AsBaK (F-43m), in the KBaP lattice
functional: r²SCAN
theoretical band gap: 1.4 eV

AuPd2Sn (I-4m2)
functional: HISS+SOC
theoretical band gap: 0.0 eV

CdMgS7Zn5 (Cm)
functional: r2SCAN+rVV10
theoretical band gap: 2.6 eV

K2CdBr3Cl (Cm)
functional: DD-r2SCANH
theoretical band gap: 6.0 eV